{"formula": "wurtzite magnesium selenide", "sg": "P6₃mc", "case": "H interstitial (Hᵢ)", "xc": "HSE06", "ε(1+/1-) − Ev [eV]": 2.19, "Ec − ε(1+/1-) [eV]": 1.49}
{"formula": "La2(SeO3)3", "sg": "Pnma", "case": "Hf on La's site, in the growth that favours it most", "xc": "r2SCAN with HSE06 band edges", "formation energy with the Fermi level at midgap [eV]": 2.05}